DFT results

According to DD-r2SCANH, La2AgAuO4 in P-1, No. 2 (+2% [010] uniaxial strain, lateral dimensions fixed) has a theoretical bandgap of 3.46 eV.